First-principles data

According to r2SCAN, a thin (11-20)-oriented layer of lutetium diboride (approximately 10 Å thick, with Zr on the outermost Lu sites) has a work function of 3.87 eV.

At the PBE level, PdNi2 (Immm) shows a net magnetic moment of 0.57 μB/atom.

According to PBEsol, a (101)-oriented thallium indium diselenide surface (I4/mcm) (thickness t = 5.1 Å) has an electron affinity of 3.62 eV.

At the PBEsol level, a (110)-oriented rock-salt indium(III) nitride surface (thickness t = 6.6 Å) shows a work function of 4.50 eV.

Experimentally, InS (Pnnm) has a band gap of 1.9 eV (orthorhombic). According to HSE06@PBE, orthorhombic indium monosulfide (remark: doubtful) has a computed widest gap near the Fermi level of 1.912 eV and a computed gap between filled and empty levels of 1.912 eV.

At the HSE06 level, InScNP (R3m) shows a computed band gap of 0.93 eV.

At the PBEsol level, the (100) surface of GaAl4As5 (I-4) (4.5 Å film) shows a surface energy of 1.30 J/m2.

According to rev-vdW-DF2, a sheet of TlF-I (P4/nmm) (1 layer) has a cleavage energy of 0.23 J/m2.

According to r2SCAN, a (001)-oriented indium(I) chloride surface (Cmcm) (thickness t = 15.8 Å) has an ionization energy of 5.07 eV.

According to PBEsol, face-centered cubic metallic rhodium has a density of states within about 0.4 eV of the Fermi level of 1.367 states/eV per atom.

At the HSE06@PBE level, Ga2AlAs2Sb (Cm) shows a computed smallest direct gap of 1.019 eV.

According to LDA, Ni substituting for Cr in CuCrS2 (R3m) (1 in 7) (remark: doubtful: the moment doesn't fit the electron count, so bands are partly filled on this k-mesh) has a net spin moment of the cell of 18.39 μB and a largest spin moment on one atom of 2.753 μB.